DFT results

formula & symmetry & method & density of states within about 0.2 eV of the Fermi energy [states/eV per atom] & mean Fermi speed [10⁵ m/s] & spin polarization near EF [%] & Hill shear modulus [GPa] & E_VRH [GPa] & C11 [GPa] \\
\hline
TaRuC₂ & P4/mmm & PBE & 0.712 & 2.639 & -18.12 & 115.8 & 309.3 & 472.7 \\